First-principles data

Calculations on trigonal Zn2HgCdS4 (P3m1, no. 156) (P3m1 order with 40% unlike pairs) with SevenNet-l3i5 (machine-learned potential) yield an energy per atom referenced to the P3m1-ordered phase with 20% unlike pairs of 1.362 meV atom⁻¹.

With PET-MAD-S 1.6+D3(BJ) (machine-learned potential), we obtain for rhombohedral NbTaLiNaO6 (R3, no. 146) (+1.2% biaxial strain in the (0001) plane) an E_strained − E_unstrained of 2.382 meV atom⁻¹ and an average in-plane stress (tensile positive) of 2.714 GPa.